{"formula": "RhSi", "sg": "P21/c", "case": "relaxed using the r2SCAN functional, a the shortest axis and c the longest", "xc": "HSE06", "remark": "its Fermi surface is small, so slight doping could change this greatly", "ρλ product (constant mean free path, from the direction-averaged conductivity) [×10⁻¹⁶ Ω m²]": 162}
{"formula": "LiIrIn2", "sg": "Fm-3m", "case": "r2SCAN lattice parameters and atomic positions", "xc": "HSE06", "ρ₀λ product (constant mean free path approximation) [×10⁻¹⁶ Ω m²]": 9.72}
{"formula": "LaOs2Si2", "sg": "I4/mmm", "xc": "HSE06", "remark": "not checked against measurements", "product of bulk resistivity and electron mean free path for current along a, with constant mean free path [×10⁻¹⁶ Ω m²]": 25.1, "ρ₀λ product along c (constant mean free path approximation) [×10⁻¹⁶ Ω m²]": 10.1, "(ρ₀λ)_avg, average over transport directions, constant mean free path [×10⁻¹⁶ Ω m²]": 16.7}
{"formula": "tetragonal Al3Zr", "case": "r2SCAN lattice parameters and atomic positions", "xc": "HSE06", "product of bulk resistivity and electron mean free path for current along a, with constant mean free path [×10⁻¹⁶ Ω m²]": 16.3, "ρ₀λ product along c (constant mean free path approximation) [×10⁻¹⁶ Ω m²]": 31.3, "ρλ product (constant mean free path, from the direction-averaged conductivity) [×10⁻¹⁶ Ω m²]": 19.4}
{"formula": "Li2MgIn", "sg": "Fm-3m", "case": "r2SCAN lattice parameters and atomic positions", "xc": "PBEsol", "ρ₀λ product (constant mean free path approximation) [×10⁻¹⁶ Ω m²]": 11.4}
{"formula": "SrPdSn3", "sg": "I4mm", "case": "r2SCAN lattice parameters and atomic positions", "xc": "LAK", "product of bulk resistivity and electron mean free path for current along a, with constant mean free path [×10⁻¹⁶ Ω m²]": 17.3, "ρ₀λ product along c (constant mean free path approximation) [×10⁻¹⁶ Ω m²]": 24.8, "ρλ product (constant mean free path, from the direction-averaged conductivity) [×10⁻¹⁶ Ω m²]": 19.2}
{"formula": "LuNi2Si2", "sg": "I4/mmm", "case": "r2SCAN lattice parameters and atomic positions", "xc": "r²SCAN + spin-orbit coupling", "product of bulk resistivity and electron mean free path for current along a, with constant mean free path [×10⁻¹⁶ Ω m²]": 11.6, "ρ₀λ product along c (constant mean free path approximation) [×10⁻¹⁶ Ω m²]": 7.46, "ρλ product (constant mean free path, from the direction-averaged conductivity) [×10⁻¹⁶ Ω m²]": 9.77}
{"formula": "LaRuSi2", "sg": "P21/m", "case": "geometry optimized at the r²SCAN level, axis convention b < a < c", "xc": "LAK", "ρλ product (constant mean free path, from the direction-averaged conductivity) [×10⁻¹⁶ Ω m²]": 20.9}
{"formula": "Ca2Pd3Ge", "sg": "R-3m", "case": "r2SCAN lattice parameters and atomic positions", "xc": "LAK", "product of bulk resistivity and electron mean free path for current along a, with constant mean free path [×10⁻¹⁶ Ω m²]": 33.0, "ρ₀λ product along c (constant mean free path approximation) [×10⁻¹⁶ Ω m²]": 16.9, "ρλ product (constant mean free path, from the direction-averaged conductivity) [×10⁻¹⁶ Ω m²]": 25.0}
{"formula": "LaOs4B4", "sg": "P42/n", "case": "r2SCAN lattice parameters and atomic positions", "xc": "HSE06", "product of bulk resistivity and electron mean free path for current along a, with constant mean free path [×10⁻¹⁶ Ω m²]": 22.5, "ρ₀λ product along c (constant mean free path approximation) [×10⁻¹⁶ Ω m²]": 17.9, "ρλ product (constant mean free path, from the direction-averaged conductivity) [×10⁻¹⁶ Ω m²]": 20.7}
{"formula": "BaZnPb", "sg": "P63/mmc", "case": "r2SCAN lattice parameters and atomic positions", "xc": "r²SCAN", "product of bulk resistivity and electron mean free path for current along a, with constant mean free path [×10⁻¹⁶ Ω m²]": 100, "ρ₀λ product along c (constant mean free path approximation) [×10⁻¹⁶ Ω m²]": 252, "ρλ product (constant mean free path, from the direction-averaged conductivity) [×10⁻¹⁶ Ω m²]": 125}
{"formula": "Ni3Sn", "sg": "P63/mmc", "case": "r2SCAN lattice parameters and atomic positions", "xc": "PBEsol", "product of bulk resistivity and electron mean free path for current along a, with constant mean free path [×10⁻¹⁶ Ω m²]": 19.6, "ρ₀λ product along c (constant mean free path approximation) [×10⁻¹⁶ Ω m²]": 7.40, "ρλ product (constant mean free path, from the direction-averaged conductivity) [×10⁻¹⁶ Ω m²]": 12.7}
{"formula": "Pt5Bi8I3", "sg": "C2/m", "case": "r2SCAN-relaxed structure, b < c < a", "xc": "HSE06", "remark": "without dispersion, so weakly bound layers or chains may lie too far apart", "ρλ product (constant mean free path, from the direction-averaged conductivity) [×10⁻¹⁶ Ω m²]": 51.0}
{"formula": "LaNi2Al3", "sg": "Cmcm", "case": "r2SCAN structure, axes c < b < a", "xc": "r²SCAN + spin-orbit coupling", "product of bulk resistivity and electron mean free path for current along a, with constant mean free path [×10⁻¹⁶ Ω m²]": 15.5, "product of bulk resistivity and electron mean free path for current along b, with constant mean free path [×10⁻¹⁶ Ω m²]": 21.3, "ρ₀λ product along c (constant mean free path approximation) [×10⁻¹⁶ Ω m²]": 24.1, "ρλ product (constant mean free path, from the direction-averaged conductivity) [×10⁻¹⁶ Ω m²]": 19.6}
{"formula": "B33 HfNi", "case": "r2SCAN-relaxed structure, a < c < b", "xc": "r²SCAN + spin-orbit coupling", "product of bulk resistivity and electron mean free path for current along a, with constant mean free path [×10⁻¹⁶ Ω m²]": 11.5, "product of bulk resistivity and electron mean free path for current along b, with constant mean free path [×10⁻¹⁶ Ω m²]": 15.5, "ρ₀λ product along c (constant mean free path approximation) [×10⁻¹⁶ Ω m²]": 17.9, "ρλ product (constant mean free path, from the direction-averaged conductivity) [×10⁻¹⁶ Ω m²]": 14.5}
{"formula": "Na3AgIn2", "sg": "Fd-3m", "case": "r2SCAN lattice parameters and atomic positions", "xc": "HSE06", "ρ₀λ product (constant mean free path approximation) [×10⁻¹⁶ Ω m²]": 34.6}
{"formula": "La7Rh3", "sg": "P63mc", "case": "r2SCAN structure", "xc": "r²SCAN + spin-orbit coupling", "product of bulk resistivity and electron mean free path for current along a, with constant mean free path [×10⁻¹⁶ Ω m²]": 35.6, "ρ₀λ product along c (constant mean free path approximation) [×10⁻¹⁶ Ω m²]": 22.8, "ρλ product (constant mean free path, from the direction-averaged conductivity) [×10⁻¹⁶ Ω m²]": 30.0}
{"formula": "L12 ScGa3", "sg": "Pm-3m", "case": "r2SCAN lattice parameters and atomic positions", "xc": "r²SCAN + spin-orbit coupling", "ρ₀λ product (constant mean free path approximation) [×10⁻¹⁶ Ω m²]": 9.25}
{"formula": "β-LiPb", "sg": "Pm-3m", "case": "r2SCAN structure", "xc": "LAK", "remark": "the lattice has imaginary phonons at 295 K in one or more functionals", "ρ₀λ product (constant mean free path approximation) [×10⁻¹⁶ Ω m²]": 8.37}
{"formula": "HfOsSi", "sg": "P-62m", "xc": "LAK", "remark": "not checked against measurements; the lattice has imaginary phonons at 295 K in one or more functionals", "product of bulk resistivity and electron mean free path for current along a, with constant mean free path [×10⁻¹⁶ Ω m²]": 34.4, "ρ₀λ product along c (constant mean free path approximation) [×10⁻¹⁶ Ω m²]": 6.88, "(ρ₀λ)_avg, average over transport directions, constant mean free path [×10⁻¹⁶ Ω m²]": 14.7}
{"formula": "lacunar spinel GaNb4S8", "case": "r2SCAN lattice parameters and atomic positions", "xc": "LAK", "ρ₀λ product (constant mean free path approximation) [×10⁻¹⁶ Ω m²]": 44.3}
{"formula": "SrAg2Si2", "sg": "I4/mmm", "xc": "TASK", "remark": "not checked against measurements", "product of bulk resistivity and electron mean free path for current along a, with constant mean free path [×10⁻¹⁶ Ω m²]": 17.6, "ρ₀λ product along c (constant mean free path approximation) [×10⁻¹⁶ Ω m²]": 12.4, "(ρ₀λ)_avg, average over transport directions, constant mean free path [×10⁻¹⁶ Ω m²]": 15.4}
{"formula": "LiIrAl2", "sg": "Fm-3m", "xc": "RPBE", "remark": "not checked against measurements", "ρ₀λ product (constant mean free path approximation) [×10⁻¹⁶ Ω m²]": 8.68}
{"formula": "Y3Ag3Ga8", "sg": "Immm", "case": "relaxed using the r2SCAN functional, a the shortest axis and c the longest", "xc": "r²SCAN", "product of bulk resistivity and electron mean free path for current along a, with constant mean free path [×10⁻¹⁶ Ω m²]": 27.7, "product of bulk resistivity and electron mean free path for current along b, with constant mean free path [×10⁻¹⁶ Ω m²]": 48.6, "ρ₀λ product along c (constant mean free path approximation) [×10⁻¹⁶ Ω m²]": 29.6, "ρλ product (constant mean free path, from the direction-averaged conductivity) [×10⁻¹⁶ Ω m²]": 33.2}